Simulation summary

formula, system, functional, remark, length of the shortest titanium–chlorine bond [Å], largest bond length d(Ti–Cl) [Å], minimum adsorbate–substrate bond length d(Ti–O) [Å], longest Ti–O bond length to the surface [Å], vertical distance above the highest heavy atom of the adsorbate-free surface [Å]
hydroxylated MgO(111) surface with 13.1 bridging OH groups per nm², "Ti atom (in Cl3Ti; bonded to 3 Cl, and to 3 O of the surface) of the adsorbed product of the step O-H* + TiCl4 → O-TiCl3* + HCl, adsorption density 1.09 nm⁻²", r²SCAN+rVV10, the product may have lower forms, 2.29, 2.46, 1.77, 2.18, 1.4